First-principles data

Calculations on the surface reaction RuO(CH$_3$)F$_3$(ads) + H(ads) → RuOF$_3$(ads) + CH$_4$(ads) on Ru(0001) with harmonic transition-state theory on rev-vdW-DF2 (remark: this method missed its lab check on barriers; a much lower path may exist; the saddle is mainly another motion than the bond's breaking) yield a common logarithm of the rate constant of the forward reaction in s⁻¹ per site, at 200 °C and unit coverages of -1.3, a common logarithm of the rate constant of the forward reaction in s⁻¹ per site, at 300 °C and unit coverages of 1.3, a common logarithm of the rate constant of the forward reaction in s⁻¹ per site, at 400 °C and unit coverages of 3.1 and a common logarithm of the rate constant of the back reaction in s⁻¹ per site, at 300 °C and unit coverages of -0.9.